r2SCAN predicts that double perovskite Ca₂LuNbO₆ has a Ca-site V_zz of -2.56 ×10²¹ V/m², a η of the EFG at Ca of 0.48, a magnitude of e²qQ/h at the Ca site of 2.52 MHz, a highest ν_NQR(Ca) of 0.528 MHz, a Lu-site V_zz of 5.48 ×10²¹ V/m² and a η of the EFG at Lu of 0.66.
r2SCAN+U+rVV10 predicts that KCuCoBr₅ (space group C2/c) has a K-site V_zz of 0.94 ×10²¹ V/m², a η of the EFG at K of 0.18, a magnitude of e²qQ/h at the K site of 1.37 MHz, a highest ν_NQR(K) of 0.690 MHz, a Cu-site V_zz of -11.3 ×10²¹ V/m² and a η of the EFG at Cu of 0.13.
r2SCAN+rVV10 predicts that C18N2S2Br2F10 (space group P21/c) has a N-site V_zz of -8.18 ×10²¹ V/m², a η of the EFG at N of 0.03, a magnitude of e²qQ/h at the N site of 4.04 MHz, a highest ν_NQR(N) of 3.06 MHz, a S-site V_zz of 16.4 ×10²¹ V/m² and a η of the EFG at S of 0.57.
r2SCAN+U gives Zn₂V₃O₈ (space group R3̄m) a Zn-site V_zz of -0.30 ×10²¹ V/m², a η of the EFG at Zn of 0.00, a magnitude of e²qQ/h at the Zn site of 0.875 MHz, a highest ν_NQR(Zn) of 0.262 MHz, a V-site V_zz of -9.05 ×10²¹ V/m² and a η of the EFG at V of 0.19.
r2SCAN+rVV10 gives C₁₂H₁₂F₆N₂O₄Si (space group P2₁/c) a N-site V_zz of 1.95 ×10²¹ V/m², a η of the EFG at N of 0.66, a magnitude of e²qQ/h at the N site of 0.964 MHz, a highest ν_NQR(N) of 0.882 MHz, a Si-site V_zz of 1.48 ×10²¹ V/m² and a η of the EFG at Si of 0.95.
r2SCAN predicts that Na2ZnS2 (space group P21/c) has a Zn-site V_zz of -4.13 ×10²¹ V/m², a η of the EFG at Zn of 0.76, a magnitude of e²qQ/h at the Zn site of 12.2 MHz and a highest ν_NQR(Zn) of 3.35 MHz.
r2SCAN gives ThZnGe₂ (space group I4/mmm) a Th-site V_zz of 12.9 ×10²¹ V/m², a η of the EFG at Th of 0.00, a magnitude of e²qQ/h at the Th site of 971 MHz, a highest ν_NQR(Th) of 291 MHz, a Zn-site V_zz of -2.04 ×10²¹ V/m² and a η of the EFG at Zn of 0.00.
r2SCAN+rVV10 gives Ca₃AsCl₃ (space group Pm3̄m) a Ca-site V_zz of -5.04 ×10²¹ V/m², a η of the EFG at Ca of 0.00, a magnitude of e²qQ/h at the Ca site of 4.98 MHz, a highest ν_NQR(Ca) of 1.07 MHz, an As-site V_zz of 0.00 ×10²¹ V/m² and a Cl-site V_zz of -5.07 ×10²¹ V/m².
r2SCAN predicts that Zr₅Pb₃Si (space group P6₃/mcm) has a Pb-site V_zz of -25.6 ×10²¹ V/m², a η of the EFG at Pb of 0.61, a Si-site V_zz of 3.89 ×10²¹ V/m² and a η of the EFG at Si of 0.00.
r2SCAN gives Sc₃FeAl₃Ge₂ (space group P6̄2m) an Al-site V_zz of -2.58 ×10²¹ V/m², a η of the EFG at Al of 0.36, a magnitude of e²qQ/h at the Al site of 9.16 MHz, a highest ν_NQR(Al) of 2.68 MHz, a Ge-site V_zz of -4.98 ×10²¹ V/m² and a η of the EFG at Ge of 0.00.
r2SCAN predicts that Rb₃Li(SeO₃)₂ (space group P3̄m1) has a Li-site V_zz of 0.00 ×10²¹ V/m², a Se-site V_zz of -32.0 ×10²¹ V/m², a η of the EFG at Se of 0.00, an O-site V_zz of 14.1 ×10²¹ V/m², a η of the EFG at O of 0.07 and a magnitude of e²qQ/h at the O site of 8.75 MHz.
r2SCAN predicts that YRS (space group I4/mmm) has a Rh-site V_zz of -0.50 ×10²¹ V/m², a η of the EFG at Rh of 0.00, a Si-site V_zz of 0.70 ×10²¹ V/m² and a η of the EFG at Si of 0.00.